| crystal | theory | result |
|---|---|---|
| hexagonal CdSe (10-10) covered by YVO4 (100) | r2SCAN+rVV10 with HSE06 band edges | E_v(YVO4) - E_v(CdSe) -2.99 eV; E_c(YVO4) - E_c(CdSe) 0.01 eV |
| I-42d CuBSe2(101) on Pm-3m LaAlO3(110) | r2SCAN+rVV10 with HSE06 band edges | E_v(CuBSe2) - E_v(LaAlO3) 2.53 eV; E_c(CuBSe2) - E_c(LaAlO3) 0.00 eV |
| TiO2 (112) (I41/amd) covered by SiGe (110) | r2SCAN+rVV10 with HSE06 band edges | E_v(SiGe) - E_v(TiO2) 3.31 eV; E_c(SiGe) - E_c(TiO2) 0.72 eV |
| Ga2AsP (112) [zincblende (110)] covered by Cu3NbS4 (110) | r2SCAN+rVV10 with HSE06 band edges | E_v(Cu3NbS4) - E_v(Ga2AsP) -1.03 eV; E_c(Cu3NbS4) - E_c(Ga2AsP) -0.21 eV |